DFT results

Task: estimate the r2SCAN result for Ti12O23 in C2/m.
Answer: shear modulus μ 65 GPa and elastic modulus 175 GPa

Q: What does r2SCAN+rVV10 give for Li2Ca2SiTe in Pmc21?
A: The shear modulus μ is 27 GPa and the elastic modulus is 65 GPa.

Q: What does r2SCAN give for orthorhombic ScAlSe₃ in Pnma, No. 62?
A: The shear modulus μ is 18 GPa and the elastic modulus is 46 GPa.

Task: estimate the r2SCAN+rVV10 result for cubic MgNiTe in F$\bar{4}$3m.
Answer: shear modulus μ 52 GPa and elastic modulus 132 GPa

Task: estimate the PBEsol result for Ba4Zn2O in P4/nmm.
Answer: shear modulus μ 17 GPa and elastic modulus 41 GPa

Q: What does r2SCAN give for tetragonal Zr$_{8}$Ru$_{2}$N$_{5}$ in P4/nmm?
A: The shear modulus μ is 121 GPa and the elastic modulus is 306 GPa.

Q: What does r2SCAN give for orthorhombic Ca$_{2}$PN$_{3}$ in Cmce?
A: The shear modulus μ is 77 GPa and the elastic modulus is 192 GPa.

Task: estimate the r2SCAN result for SmZnAsO in P4/nmm.
Answer: shear modulus μ 41 GPa and elastic modulus 106 GPa

Task: estimate the r2SCAN+rVV10 result for tetragonal SrBi$_{2}$O$_{4}$ in I4/mmm.
Answer: shear modulus μ 27 GPa and elastic modulus 70 GPa

Q: What does r2SCAN+U give for orthorhombic AgV$_{2}$O$_{6}$ in Pbcn?
A: The shear modulus μ is 53 GPa and the elastic modulus is 139 GPa.

Q: What does r2SCAN+rVV10 give for Sn2OF2 in C2/m?
A: The shear modulus μ is 16 GPa and the elastic modulus is 39 GPa.

Q: What does r2SCAN give for Rb2Ba4Ti2O9 in I4/m?
A: The shear modulus μ is 27 GPa and the elastic modulus is 70 GPa.

Q: What does PBEsol give for trigonal Cd$_{4}$Ti$_{8}$N$_{7}$ in P$\bar{3}$m1?
A: The shear modulus μ is 102 GPa and the elastic modulus is 255 GPa.

Q: What does r2SCAN+rVV10 give for orthorhombic BaCu$_{2}$TiS$_{4}$ in P222$_{1}$?
A: The shear modulus μ is 22 GPa and the elastic modulus is 58 GPa.

Q: What does r2SCAN give for Sr3CrN3 in P63/m?
A: The shear modulus μ is 33 GPa and the elastic modulus is 83 GPa.

Q: What does r2SCAN give for hexagonal RbScO$_{2}$ in P6$_{3}$/mmc?
A: The shear modulus μ is 63 GPa and the elastic modulus is 158 GPa.

Task: estimate the r2SCAN result for cubic LaBe$_{12}$Si in Fm$\bar{3}$c.
Answer: shear modulus μ 112 GPa and elastic modulus 250 GPa

Task: estimate the r2SCAN result for Zr3Al3C5 in P63/mmc.
Answer: shear modulus μ 166 GPa and elastic modulus 391 GPa
In the lab, it shows a shear modulus of 157 GPa (ceramic) and a Young's modulus of 374 GPa (ceramic).

Q: What does r2SCAN+rVV10 give for monoclinic Zn$_{9}$Se$_{8}$Cl$_{2}$ in Pm?
A: The shear modulus μ is 23 GPa and the elastic modulus is 59 GPa.

Q: What does r2SCAN+rVV10 give for orthorhombic SeO$_{2}$ in P2$_{1}$2$_{1}$2$_{1}$?
A: The shear modulus μ is 18 GPa and the elastic modulus is 43 GPa.

Task: estimate the r2SCAN result for orthorhombic Cu$_{2}$NiIn in Cmcm.
Answer: shear modulus μ 44 GPa and elastic modulus 119 GPa

Task: estimate the r2SCAN result for rhombohedral Ir$_{3}$Te$_{8}$.
Answer: shear modulus μ 55 GPa and elastic modulus 133 GPa

Task: estimate the r2SCAN+rVV10 result for PtZn2Ga in P63/mmc.
Answer: shear modulus μ 49 GPa and elastic modulus 132 GPa

Q: What does r2SCAN+rVV10 give for trigonal PbMgIn$_{4}$Te$_{4}$I$_{4}$ in P3m1?
A: The shear modulus μ is 11 GPa and the elastic modulus is 27 GPa.